Simulation summary

With r2SCAN meta-GGA, we obtain for the (001) surface of tetragonal CaMg₄Ag₂ in P4₂/mnm (film thickness 9.1 Å) an average nearest-neighbour interatomic distance of 2.828 Å, a film thickness (nucleus to nucleus) of 6.768 Å and a shortest interatomic distance of 2.748 Å. With DFT-LDA, we obtain for hexagonal CrIr₃ in P6₃/mmc a total magnetic moment per atom of 0.0 μB/atom. Calculations on ZnSn4 in C2/c with r2SCAN meta-GGA yield an electronic DOS in a window of about ±0.4 eV centered on the Fermi energy of 0.459 states/eV per atom. With r2SCAN meta-GGA, we obtain for monoclinic PbAtI in Cm a reciprocal of the direction-averaged inverse hole effective mass of 0.702 m_e. Calculations on a neutral Li interstitial in Na2NiH4 in I4/mmm (35-atom cell) with r2SCAN meta-GGA yield an electronic DOS in a window of about ±0.4 eV centered on the Fermi energy of 0.163 states/eV per atom. Calculations on monoclinic RbCaBrI₂ in P2₁/m with HSE06 hybrid DFT yield a formation energy of -1.9 eV/atom. Calculations on the (100) surface of tetragonal AgCd₂AlS₄ in I4̄2m (film thickness 11.5 Å) with DFT (PBEsol) yield a specific surface energy of 0.7 J/m2. With HSE06 hybrid DFT, we obtain for the (112̄0) surface of trigonal Tl₂CrF₆ in P3̄m1 (film thickness 8.7 Å) a total magnetic moment per atom of 0.2 μB/atom.